DFT results

We ran r2SCAN+D3(BJ) on S [P21/c] (-3.6% biaxial strain in the (100) plane) and found that its elastic strain energy is 4.419 meV/atom and its half-trace of the in-plane stress tensor (compression negative) is -0.785 GPa.

When Ta₆FeAlGa [P6̄] (+1% uniaxial strain along [0001]) is calculated with r2SCAN, the calculated energy band gap is 0.00 eV.

When CuInTe₂ [I4̄2d] is calculated with PBEsol (remark: doubtful: the gap is so narrow that the bands may be crossed or inverted), the calculated direct band gap is 0.041 eV. In experiments on it, the band gap is 0.95 eV (chalcopyrite, 298 K).

When Gd₂CuO₄ [I4/mmm] is calculated with PBEsol+SOC, the D(E) averaged from about 0.2 eV below to about 0.2 eV above E_F is 0.113 states/eV per atom, the highest spin moment of any atom is 6.730 Bohr magnetons and the maximum absolute site-resolved orbital moment m_orb is 0.018 Bohr magnetons.

When ZrTiCo₂ [Fm3̄m] (-2.4% biaxial strain in the (111) plane) is calculated with LDA, the magnetic moment per atom is 0.00 Bohr magnetons per atom.

We ran LDA on MnSnSe₄ [P2/m] (spins parallel) and found that its magnetic moment per atom is 0.41 Bohr magnetons per atom.

We ran r2SCAN on La2Pd4Al3Si [P-4m2] and found that its atomic volume is 19.4 Å3/atom.

When TaNbS [P4mm] is calculated with vdW-DF3-opt1, the atomic volume is 16.8 Å3/atom.